When Li3Er2BiS6 (space group C2/m) is calculated with r²SCAN, the distance to the next valence band is 0.25 eV.

We ran r²SCAN on Y₂MnRh₃Ge₄ (space group P-4m2) and found that its volume is 18 Å³ per atom.

When CoPtZnGa (space group F-43m) is calculated with r²SCAN, the plasma frequency is 4.23 eV, the rms Fermi velocity is 6.46 ×10⁵ m/s and the resistivity times mean free path is 18.4 ×10⁻¹⁶ Ω m².

When ScFe₂Pt₉ (space group P4/mmm) is calculated with r²SCAN, the shear modulus is 95.7 GPa, the Young's modulus is 253 GPa, the Poisson ratio is 0.32, the density is 17.6 g/cm³, the hydrostatic bulk modulus is 238 GPa and the universal anisotropy index is 0.37.

When Hf₂CuAuGa₂ (space group P3m1) is calculated with r²SCAN, the volume is 17 Å³ per atom.

When Mn₆O₇F₅ (space group Cm) is calculated with r2SCAN+U, the energy above hull is 27 meV/atom and the density is 4.51 g/cm³.

We ran r²SCAN on wurtz-kesterite Li₂CoSnS₄ and found that its Curie Weiss temperature is -5.8 K.

When Ca2NiRhO6 (space group P21/c) is calculated with HSE06, the sizes of the largest moments within atomic spheres (Ni) is 1.63 μB, the sizes of the largest moments within atomic spheres (Rh) is 1.28 μB and the sizes of the largest moments within atomic spheres (O) is 0.23 μB.

We ran r²SCAN on MnPd2Au (space group P4/mmm) and found that its absorption of a small sphere in water (400 to 700 nm) is 13 μm²/μm³ and its absorption of a small sphere in water (700 to 1350 nm) is 6.3 μm²/μm³.

We ran r²SCAN on NbMo₃ (space group P4/mmm) and found that its mean interband ε2 from 800 to 2500 nm is 30.

When La₂CoHfO₆ (space group P2₁/c) is calculated with HSE06, the sizes of the largest moments within atomic spheres (Co) is 2.65 μB.

When FeVSe₂ (space group P-4m2) is calculated with HSE06, the theoretical band gap is 0.0 eV.

When MgGeP (space group P-3m1) is calculated with r²SCAN, the permittivity at 633 nm (ε1) is 8.8 and the permittivity at 633 nm (ε2) is 2.2.

When Ag₂ThCl₆ (space group Pnnm) is calculated with r2SCAN+rVV10, the electrons per atom (filled shells, Ag 4d) is 9.9, the band centre from the valence band top (filled shells, Ag 4d) is -1.82 eV, the electrons per atom (filled shells, Th 6d) is 2.0, the electrons per atom (filled shells, Th 5f) is 0.6, the band centre from the valence band top (filled shells, Th 5f) is -2.20 eV and the electrons per atom (filled shells, Cl 3p) is 5.4.

We ran r2SCAN+U on FeAl₄O₇ (space group Cmcm) and found that its volume is 11 Å³ per atom.

When Pr₂MgNi₂ (space group P4/mbm) is calculated with r²SCAN, the colour CIELAB (L*) is 83, the colour CIELAB (a*) is -1, the colour CIELAB (b*) is 1 and the colour CIELAB (C*) is 1.